DFT results

## Ba4SrAu2O8 [No. 139]
r2SCAN meta-GGA results
remark: doubtful: the cell and its end members may not have kept one structure
energy of mixing ΔE_mix (reference states: Ba5Au2O8 and Sr5Au2O8, both in space group I4/mmm): 33.84 meV atom⁻¹